Simulation summary

H in place of one Ti atom 4.5 Å below the Ti(0001) surface, H sits at the side of the vacancy, whose formation is included / BEEF-vdW on rescaled rev-vdW-DF2 geometries (remark: the same calculation in rev-vdW-DF2 missed its lab check on pure metals; magnetic, but relaxed without spin) / substitution energy (H taken from gaseous ½ H2, Ti returned to solid Ti): 1.56 eV
RuAl(110) slab with one Ta atom substituted at the Al site 4.2 Å below its Al/Ru-terminated surface / BEEF-vdW on rescaled rev-vdW-DF2 geometries (remark: the same calculation in rev-vdW-DF2 missed its lab check on pure metals) / substitution energy (Ta taken from solid Ta, Al returned to solid Al): -0.40 eV
substitutional Pd at a top-layer Si site of the Si-terminated TaSi2(10-12) surface / RPBE on rescaled rev-vdW-DF2 geometries (remark: the same calculation in rev-vdW-DF2 missed its lab check on pure metals) / substitution energy (Pd taken from solid Pd, Si returned to solid Si): 0.82 eV / segregation energy (from the like site 4.2 Å deep, negative if this site is favored): -0.37 eV
Ir_Cu in Cu(110) (site depth 1.2 Å) / RPBE on rescaled rev-vdW-DF2 geometries (remark: the same calculation in rev-vdW-DF2 missed its lab check on pure metals) / substitution energy (Ir taken from solid Ir, Cu returned to solid Cu): 0.27 eV / segregation energy (from the like site 3.7 Å deep, negative if this site is favored): 0.08 eV
Zr in place of one Ti atom 1.3 Å below the Al-terminated γ-TiAl(110) surface, indices of the four-atom cell / RPBE on rescaled rev-vdW-DF2 geometries (remark: the same calculation in rev-vdW-DF2 missed its lab check on pure metals) / substitution energy (Zr taken from solid Zr, Ti returned to solid Ti): -0.01 eV / segregation energy (from the like site 4.2 Å deep, negative if this site is favored): -0.08 eV
substitutional Ir at a top-layer Al site of the Al-terminated NiAl(100) surface / RPBE on rescaled rev-vdW-DF2 geometries (remark: the same calculation in rev-vdW-DF2 missed its lab check on pure metals; the clean slab may be magnetic) / substitution energy (Ir taken from solid Ir, Al returned to solid Al): -0.08 eV
Pt in place of one Ti atom 2.2 Å below the TiN(100) surface / BEEF-vdW on rescaled rev-vdW-DF2 geometries (remark: the same calculation in rev-vdW-DF2 missed its lab check on pure metals; run without spin, though it may be magnetic) / substitution energy (Pt taken from solid Pt, Ti returned to solid Ti): 6.29 eV / segregation energy (from the like site 4.2 Å deep, negative if this site is favored): -0.99 eV
Nb in place of one Ni atom 4.0 Å below the ferromagnetic Ni(111) surface / rev-vdW-DF2 (remark: this method missed its lab check on pure metals) / substitution energy (Nb taken from solid Nb, Ni returned to ferromagnetic solid Ni): -0.75 eV
Ti on Zr's site in amorphous ZrB2, mean over sites / PBEsol on r²SCAN geometries (remark: not checked against measurements; a learned potential made the glass) / substitution energy (against bulk Ti and bulk Zr): 0.10 eV
H_Ru in Ru(0001) (site depth 4.2 Å), H displaced to one side of the vacant site, energy includes forming the vacancy / BEEF-vdW on rescaled rev-vdW-DF2 geometries (remark: the same calculation in rev-vdW-DF2 missed its lab check on pure metals) / substitution energy (H taken from gaseous ½ H2, Ru returned to solid Ru): 2.67 eV
Mn in place of one Mo atom in the top plane of the Mo(111) surface / r²SCAN+rVV10 on rescaled rev-vdW-DF2 geometries (remark: the same calculation in rev-vdW-DF2 missed its lab check on pure metals) / substitution energy (Mn taken from a free Mn atom, Mo returned to solid Mo): -3.78 eV / segregation energy (from the like site 5.2 Å deep, negative if this site is favored): -0.99 eV
CoSi(100) slab with one Sc atom substituted at the Co site 4.3 Å below its Co/Si-terminated surface / BEEF-vdW on rescaled rev-vdW-DF2 geometries (remark: the same calculation in rev-vdW-DF2 missed its lab check on pure metals; the clean slab may be magnetic) / substitution energy (Sc taken from solid Sc, Co returned to ferromagnetic solid Co): 2.07 eV
Ni/Si-terminated NiSi(010) with one Si atom in the outermost plane replaced by Mo, cell edges b₀ < a₀ < c₀ / r²SCAN+rVV10 on rescaled rev-vdW-DF2 geometries (remark: the same calculation in rev-vdW-DF2 missed its lab check on pure metals) / substitution energy (Mo taken from solid Mo, Si returned to solid Si): 2.39 eV / segregation energy (from the like site 5.0 Å deep, negative if this site is favored): -0.68 eV
Nb in place of one Ti atom 1.3 Å below the Si-terminated C49-TiSi2(021) surface, axes a < c < b / rev-vdW-DF2 (remark: this method missed its lab check on pure metals; the real surface would probably be partly covered by its own adatoms) / substitution energy (Nb taken from solid Nb, Ti returned to solid Ti): 0.24 eV / segregation energy (from the like site 4.5 Å deep, negative if this site is favored): -0.07 eV
Zr_Rh in Rh(110) (site depth 1.2 Å) / r²SCAN+rVV10 on rescaled rev-vdW-DF2 geometries (remark: the same calculation in rev-vdW-DF2 missed its lab check on pure metals) / substitution energy (Zr taken from solid Zr, Rh returned to solid Rh): -2.85 eV / segregation energy (from the like site 5.2 Å deep, negative if this site is favored): -0.52 eV
Ga at an Ta site in a-Cu50Ta50, avg. over sites / PBEsol on r²SCAN geometries (remark: not checked against measurements; a learned potential made the glass; only 2 sites gave a value) / substitution energy (against bulk Ga and bulk Ta): -0.29 eV
Rh_Si in RhSi(011) (MnP type, Si termination, depth 1.4 Å), cell edges b₀ < a₀ < c₀ / RPBE on rescaled rev-vdW-DF2 geometries (remark: the same calculation in rev-vdW-DF2 missed its lab check on pure metals) / substitution energy (Rh taken from solid Rh, Si returned to solid Si): 2.76 eV / segregation energy (from the like site 4.2 Å deep, negative if this site is favored): -0.45 eV
Be on Ti's site in amorphous Ti42Si8N50, mean over sites / RPBE on r²SCAN geometries (remark: not checked against measurements; a learned potential made the glass) / substitution energy (against bulk Be and bulk Ti): 1.24 eV
K at an Zr site in a-Cu50Zr50, avg. over sites / RPBE on r²SCAN geometries (remark: not checked against measurements; a learned potential made the glass; only 1 site gave a value) / substitution energy (against bulk K and bulk Zr): 3.34 eV
Ti in place of one Si atom 3.4 Å below the Si/Ti-terminated TiSi(210) surface, axes b < c < a / RPBE on rescaled rev-vdW-DF2 geometries (remark: the same calculation in rev-vdW-DF2 missed its lab check on pure metals) / substitution energy (Ti taken from solid Ti, Si returned to solid Si): 2.69 eV / segregation energy (from the like site 5.0 Å deep, negative if this site is favored): 0.06 eV
B at an Ru site in a-Ru37Ta37N26, avg. over sites / RPBE on r²SCAN geometries (remark: not checked against measurements; a learned potential made the glass; only 2 sites gave a value) / substitution energy (against bulk B and bulk Ru): 0.57 eV
N-terminated ε-TaN(10-11) with one Ta atom 0.6 Å below the surface replaced by S, S moves off-site on relaxation / RPBE on rescaled rev-vdW-DF2 geometries (remark: the same calculation in rev-vdW-DF2 missed its lab check on pure metals; metastable, as the impurity lies over 1 eV lower away from the site) / substitution energy (S taken from gaseous H2S minus H2, Ta returned to solid Ta): 1.07 eV
Mg in place of one Sc atom 2.6 Å below the Sc-terminated ScSi(010) surface, axes c < a < b / rev-vdW-DF2 (remark: this method missed its lab check on pure metals; run without spin, though it may be magnetic) / substitution energy (Mg taken from solid Mg, Sc returned to solid Sc): 1.75 eV
Ti5Si3(0001) slab with one Hf atom substituted at the Si site 2.6 Å below its Si/Ti-terminated surface / rev-vdW-DF2 (remark: this method missed its lab check on pure metals) / substitution energy (Hf taken from solid Hf, Si returned to solid Si): 3.40 eV / segregation energy (from the like site 5.1 Å deep, negative if this site is favored): -0.35 eV
Zr in place of one W atom 2.2 Å below the W(110) surface / RPBE on rescaled rev-vdW-DF2 geometries (remark: the same calculation in rev-vdW-DF2 missed its lab check on pure metals) / substitution energy (Zr taken from solid Zr, W returned to solid W): 0.06 eV / segregation energy (from the like site 4.4 Å deep, negative if this site is favored): 0.06 eV
substitutional Pd at a top-layer Si site of the Si-terminated NbSi2(10-12) surface / BEEF-vdW on rescaled rev-vdW-DF2 geometries (remark: the same calculation in rev-vdW-DF2 missed its lab check on pure metals; metastable, as the impurity lies lower away from the site) / substitution energy (Pd taken from solid Pd, Si returned to solid Si): 0.80 eV / segregation energy (from the like site 4.1 Å deep, negative if this site is favored): -0.74 eV
P at an Ti site in a-Ti35Al15N50, avg. over sites / PBEsol on r²SCAN geometries (remark: not checked against measurements; a learned potential made the glass) / substitution energy (against bulk P and bulk Ti): 3.60 eV
Mg in place of one Si atom 4.5 Å below the Si-terminated hexagonal MoSi2(10-11) surface / RPBE on rescaled rev-vdW-DF2 geometries (remark: the same calculation in rev-vdW-DF2 missed its lab check on pure metals) / substitution energy (Mg taken from solid Mg, Si returned to solid Si): 1.37 eV
Rh in place of one W atom 1.2 Å below the Si-terminated tetragonal WSi2(112) surface / BEEF-vdW on rescaled rev-vdW-DF2 geometries (remark: the same calculation in rev-vdW-DF2 missed its lab check on pure metals) / substitution energy (Rh taken from solid Rh, W returned to solid W): -0.65 eV / segregation energy (from the like site 5.1 Å deep, negative if this site is favored): -0.75 eV